First-principles data

Task: estimate the r2SCAN result for As₂O₅ (#19).
Answer: mean Bader charge on arsenic atoms 2.93 e and mean Bader charge on oxygen atoms -1.17 e